Computed values

CdIn (P4/nmm)
functional: GGA-PBEsol
ΔE_f: 0.02 eV per atom

Bi3SbO2S4, 2D form
functional: SCAN
remark: doubtful: it includes the strain energy of another functional's geometry
ΔE_f: -0.57 eV per atom

Hf3Nb5C7N (Amm2)
functional: GGA-PBE
ΔE_f: -0.87 eV per atom

PdIn4 (Ccce)
functional: MACE-MPA-0 (machine-learned potential)
ΔE_f: -0.21 eV per atom

Ni3Sn2Sb2 (C2/m)
functional: SevenNet-0 (machine-learned potential)
ΔE_f: -0.24 eV per atom

NiRu (P4/mmm)
functional: SevenNet-l3i5 (machine-learned potential)
ΔE_f: 0.16 eV per atom

Ni3Cu3Al2 (R-3m)
functional: MACE-MPA-0 (machine-learned potential)
ΔE_f: -0.29 eV per atom

MnP-type WP
functional: DFT-LDA
ΔE_f: -0.49 eV per atom

MgCuSn (F-43m)
functional: PET-MAD-S 1.6 (machine-learned potential)
ΔE_f: -0.19 eV per atom

Fe2P2S3Se3 (Cm)
functional: PET-OMat-S (machine-learned potential)
remark: doubtful: it includes the strain energy of another functional's geometry
ΔE_f: -0.16 eV per atom

InGaSc4N6 (Cm)
functional: GGA-PBEsol
ΔE_f: -1.31 eV per atom

VBGe2 (P3m1)
functional: PET-MAD-S 1.6 (machine-learned potential)
ΔE_f: 0.40 eV per atom

BaCu2As2 (I4/mmm)
functional: DFT-LDA
remark: doubtful: it includes the strain energy of another functional's geometry
ΔE_f: -0.56 eV per atom

GeSb2Se4 (R3m)
functional: rev-vdW-DF2
ΔE_f: -0.24 eV per atom

In4Ga4SSe7 (P3m1)
functional: MACE-MPA-0+D3(BJ) (machine-learned potential)
ΔE_f: -0.54 eV per atom

PdCuSi2Ge2 (R3m)
functional: r2SCAN+rVV10
ΔE_f: 0.05 eV per atom

Mo4S3Se2Te3 (Pm)
functional: PBE+D3(BJ)
ΔE_f: -0.64 eV per atom

Ti3W2Si3 (P63/mcm)
functional: GGA-PBE
ΔE_f: -0.57 eV per atom

Hf2ZrS6 (C2/m)
functional: PBE+D3(BJ)
ΔE_f: -1.69 eV per atom

Ba2LaTaO6 (C2/m)
functional: SevenNet-l3i5 (machine-learned potential)
ΔE_f: -3.10 eV per atom

ZrPtSi (F-43m)
functional: GGA-PBE
remark: doubtful: it includes the strain energy of another functional's geometry
ΔE_f: -1.02 eV per atom

Cu3Ru (Pm-3m)
functional: GGA-PBEsol
ΔE_f: 0.30 eV per atom

ScAl4GaN6 (Cm)
functional: PET-OMAD-S (machine-learned potential)
ΔE_f: -1.25 eV per atom

W2Nb2SeS3Te4 (P3m1)
functional: PET-OMat-S (machine-learned potential)
remark: doubtful: it includes the strain energy of another functional's geometry
ΔE_f: -0.51 eV per atom

ZrMoW2Te8 (Pm)
functional: r2SCAN+SOC
remark: doubtful: it includes the strain energy of another functional's geometry
ΔE_f: -0.27 eV per atom

Ge2Al2S5 (P-3m1), 2D form, 1 layer
functional: rev-vdW-DF2
ΔE_f: -0.75 eV per atom

Cd8Zn4SeS7Te4 (P1)
functional: revPBE+D3(BJ)
remark: doubtful: it includes the strain energy of another functional's geometry
ΔE_f: -0.55 eV per atom

Ni3CuAl4 (R-3m)
functional: GGA-PBEsol
ΔE_f: -0.58 eV per atom

L12 ScPd3 (Pm-3m)
functional: PET-OMat-S (machine-learned potential)
ΔE_f: -0.85 eV per atom

InAlO3 (R32)
functional: GGA-PBE
ΔE_f: -2.18 eV per atom

PbSnOF2 (Pmmn)
functional: SevenNet-0 (machine-learned potential)
ΔE_f: -1.88 eV per atom

CuBiO3 (R-3c)
functional: MACE-MPA-0 (machine-learned potential)
ΔE_f: -0.92 eV per atom